Compound  Symmetry  Theory  Remark  ΔH_mix relative to CsPbBr3 (Pm-3m) and CsPbCl3 (Pm-3m) [meV/atom]
tetragonal Pb2Cs2Br5Cl  I4/mmm  r²SCAN  doubtful: the cell and its end members may not have kept one structure  1.327
CsPbBrCl2  P4/mmm  r2SCAN+D3(BJ)  doubtful: it includes the strain energy of another functional's geometry  1.829
tetragonal Pb2Cs2BrCl5  I4/mmm  PET-MAD-S 1.6+D3(BJ) (machine-learned potential)  doubtful: the cell and its end members may not have kept one structure  0.786